Simulation summary

rhombohedral YOF [R-3m] was studied in PBEsol, at the ground state's structure, where its estimated depth of the Ce³⁺ 5d level below the conduction band edge equals 0.68 eV.
CuInSe2:Zn (N_Zn = 10^18 cm⁻³, T_growth = 450 °C, anion share = 0.8, Cu share = 0.5) was studied in VASP (PBEsol) (remark: in holes, at the solubility limit), where its log10 doping limit (cm⁻³) equals 20.61.